Simulation summary

compound, symmetry, case, functional, result
PbSi5C2Ge4, Pm, on the lattice of SnSi5C2Ge4, PBEsol, mean distance to the nearest neighbour 2.155 Å; mean distance from the Pb site to its 6 nearest neighbours 2.913 Å
Se5 Ta1 V1, No. 107, on the lattice of TaNbSe5, PBEsol, mean distance to the nearest neighbour 2.401 Å; mean distance from the V site to its 5 nearest neighbours 2.413 Å
Na3 Pb2, No. 12, +3% shear strain between [001] and [010], LDA, mean distance to the nearest neighbour 3.236 Å; shortest distance from Pb to its first shell of neighbours 3.218 Å; longest distance from Pb to its first shell of neighbours 3.543 Å
Mo1 Re1 S3 Se1, No. 187, "+3% biaxial strain in the (0001) plane, other dimensions held", PBE+D3(BJ), mean distance to the nearest neighbour 2.430 Å; shortest distance from S to its first shell of neighbours 2.372 Å; longest distance from S to its first shell of neighbours 2.423 Å
Co2 Si2 Ti1 V1, No. 31, "+1.5% biaxial strain in the (001) plane, other dimensions held", PBE, mean distance to the nearest neighbour 2.382 Å; shortest distance from V to its first shell of neighbours 2.576 Å; longest distance from V to its first shell of neighbours 2.891 Å
CdI2, -, sheet, PBE, mean distance to the nearest neighbour 3.035 Å; height between the outermost atoms 3.447 Å; lattice constant a 4.327 Å; mean distance from the I site to its 3 nearest neighbours 3.035 Å
Hf1 O8 Ti3, No. 3, "+3% biaxial strain in the (001) plane, other dimensions held", r2SCAN, mean distance to the nearest neighbour 1.923 Å; shortest distance from O to its first shell of neighbours 1.876 Å; longest distance from O to its first shell of neighbours 2.236 Å
hexagonal WC, P-6m2, on the lattice of WN, LDA, mean distance to the nearest neighbour 2.175 Å; mean distance from the C site to its 6 nearest neighbours 2.175 Å
Zr3Te2S, R32, "+1.6% biaxial strain in the (0001) plane, other dimensions held", PBE, mean distance to the nearest neighbour 2.834 Å; shortest distance from Zr to its first shell of neighbours 2.814 Å; longest distance from Zr to its first shell of neighbours 2.912 Å
Ag3 Ba1 Ga4, No. 123, -, PBE, mean distance to the nearest neighbour 2.820 Å; lattice constant a 4.667 Å; mean distance from the Ag site to its first shell of neighbours 2.729 Å
WSSe, -, "sheet, +3.2% biaxial strain in its plane", PBE, mean distance to the nearest neighbour 2.489 Å; height between the outermost atoms 3.181 Å; shortest distance from Se to its first shell of neighbours 2.563 Å; longest distance from Se to its first shell of neighbours 2.563 Å
Co2 Ni1 Ru1 Si8, No. 10, "+1% biaxial strain in the (001) plane, other dimensions held", PBEsol, mean distance to the nearest neighbour 2.321 Å; shortest distance from Co to its first shell of neighbours 2.278 Å; longest distance from Co to its first shell of neighbours 2.350 Å